Computed values

- near-interface Si dangling bond with three N back-bonds at Si3N4 on both polar faces of Al0.25Ga0.75N, 1.0 Å into the amorphous Si3N4 from interface 2, the N face, (000-1), of Al0.25Ga0.75N against Si3N4, total charge 0, reaction: Si• + HF → Si-F + H: HSE06 hybrid DFT (remark: one path at one site in one model; the released atom ends up bonded, not free; the start is hardly a minimum; not checked against measurements) forward barrier 0.01 eV
- reaction RuO(EtCp)* → Ru(EtCp)* + O* on Ru(10-15): optB88-vdW//rev-vdW-DF2 (remark: the same calculation in rev-vdW-DF2 missed its lab check) activation barrier from the adsorbed reactant 0.30 eV
- non-crystalline In-Ga oxide of metal composition In:Ga = 3:1, O atom (bonded to 1 In and 2 Ga; 3.79 Å from the defect) at interstitial H (charge +1; as a hydroxyl; nearest metals In at 2.6 Å, In at 2.7 Å, In at 2.8 Å, Ga at 2.9 Å and In at 3.5 Å): r2SCAN meta-GGA (remark: such values missed their lab check; a learned potential made the glass) quadrupole coupling C_Q of ¹⁷O 6.19 MHz, field-gradient asymmetry η 0.36
- 4H-SiC in P63mc, Ni on Si's site, 4H polytype, charge -2, spin 1, on the hexagonal site of Si, about C3v symmetry, nucleus: C with 4 Si at 1.87 to 1.91 Å, 4.74 Å from the atom with the most spin, mean of 3 alike: r2SCAN on HSE06 geometries (remark: in a test radical the isotropic part was over 25% off the all-electron value) isotropic ¹³C hyperfine coupling a 0.91 MHz, axial ¹³C hyperfine coupling b (A∥ = a + 2b) 0.29 MHz
- gas-phase reaction TaCl3(NH2)2 → TaCl3(NH2) + NH2: PBE0-D3(BJ) (remark: not checked against measurements) bond dissociation enthalpy at 298 K 346.8 kJ/mol, reaction entropy at 298 K and 1 bar 183 J/(mol K)
- a-Ta2O5 (4.7 OH/nm²), C atom (in C6H18N3Ti; bonded to 3 H and N; one of 6 alike) of the adsorbed product of the step O-H* + Ti(NMe2)4 → O-Ti(NMe2)3* + HNMe2, coverage 0.79 × 10¹⁴ cm⁻²: r2SCAN ΔSCF on r2SCAN+rVV10 geometries (remark: not checked against measurements; one small patch, and a learned potential made the glass; the surface is metastable, as it has a lower form; the product may have lower forms) core-level C 1s binding-energy shift (relative to C bonded to 3 H and N in gaseous Ti(NMe2)4) -0.85 eV, initial-state part of the C 1s shift (relative to C bonded to 3 H and N in gaseous Ti(NMe2)4) 0.11 eV, final-state (screening) part of the C 1s shift (relative to C bonded to 3 H and N in gaseous Ti(NMe2)4) -0.96 eV
- amorphous W4N with one W atom replaced by Ir, average over sites: r2SCAN meta-GGA (remark: not checked against measurements; a learned potential made the glass; other atoms move most in some hops; sites were chosen for an easy hop of the host's atom) barrier to hop into a neighbouring W vacancy 0.86 eV
- HfO2:Al,F (Pbcn, Al cation fraction 12.5%, F anion fraction 6.25%), fully relaxed, single Hf28Al4O60F4 SQS: HSE06 on r2SCAN+rVV10 geometries (remark: not checked against measurements; a more distorted form of the stress-free polar phase is lower) energy relative to the polar Pca21 phase -56.5 meV per formula unit
- C in Fd-3m, F on C's site, charge 0, spin 3/2, about C3v symmetry, nucleus: C with 4 C at 1.54 to 1.55 Å, 2.52 Å from the atom with the most spin, mean of 3 alike: PBEsol on HSE06 geometries (remark: a state with opposed spins is lower; not HSE06's ground state) isotropic ¹³C hyperfine coupling a 7.27 MHz, axial ¹³C hyperfine coupling b (A∥ = a + 2b) -0.45 MHz, net spin on the atom (in its Voronoi cell) 0.020 electrons
- aqueous half-reaction [Co(NH3)2(H2O)4]³⁺ + e⁻ ⇌ [Co(NH3)2(H2O)4]²⁺: ωB97M-V/C-PCM//B3LYP-D4 with no outer waters and a literature proton hydration energy (remark: the same calculation in ωB97M-V/SMD missed its lab check) standard reduction potential vs SHE 2.61 V
- As vacancy near where Al2O3 meets the cation-terminated (001) face of In0.5Ga0.5As, cation-terminated In0.5Ga0.5As(001)/Al2O3, lower face, interface 2, 1.9 Å inside the In0.5Ga0.5As, 2 Ga + 2 In site coordination: HSE06 hybrid DFT (remark: one site in one model; this method missed its lab check) isotropic In-115 hyperfine coupling of the atom with the most spin (charge state 0) 2685.9 MHz
- amorphous 1:3:2 indium-gallium-zinc oxide, O atom (bonded to 1 Ga and 2 Zn at 1.81 to 2.02 Å), pristine structure from quench run 3: HSE06 on r2SCAN geometries (remark: such values missed their lab check; a learned potential made the glass) quadrupole coupling C_Q of ¹⁷O 3.57 MHz